Formula & Space group & Case & Method & Remark & Result \\
\hline
cubic BiCoZr & F-43m & uniaxial strain ε = -1% along [001] & PBEsol & without LO-TO splitting & highest zone-center phonon frequency 227 cm⁻¹ \\
Al2PSb & P-4m2 & - & PET-OMat-S (machine-learned potential) & - & elastic constant C44 43.43 GPa; Poisson's ratio (Hill average) 0.264; Vickers hardness (empirical estimate) 5.302 GPa; longitudinal speed of sound in a polycrystal 5.670 km/s; transverse speed of sound in a polycrystal 3.211 km/s; elastic Debye temperature 362.6 K \\
hexagonal ZnSnSSe & P-6m2 & - & LDA & - & hole mass (harmonic mean over directions) 1.133 m_e \\
monoclinic AlGa₃As₃Sb & Cm & uniaxial strain ε = -1.6% along [001] & r²SCAN & - & hole mass (harmonic mean over directions) 0.141 m_e; energy relative to the unstrained cell 2.273 meV/atom; uniaxial stress, positive in tension -1.802 GPa \\